A Mo atom (bonded to O and 4 Cl, and to 2 Si and Ti of the surface) of intact adsorbed MoOCl4 on bare C54-TiSi2(001) (coverage 0.64 per nm²) was studied in r²SCAN+rVV10 (remark: the thin slab distorts; the surface is metastable, as it has a lower form; partly dissociated, with a bond stretched by over 18%; at best metastable, as a reacted form is lower), where its interatomic distance between bonded Mo and O atoms equals 1.97 angstrom, its distance from Mo to its nearest bonded Cl neighbour equals 2.36 angstrom, its longest Mo–Cl bond length equals 2.67 angstrom, its shortest Mo–Si bond length to the surface equals 2.50 angstrom, its max. Mo-Si bond length (adsorbate-substrate) equals 2.51 angstrom and its Mo–Ti bond length to the surface equals 3.15 angstrom.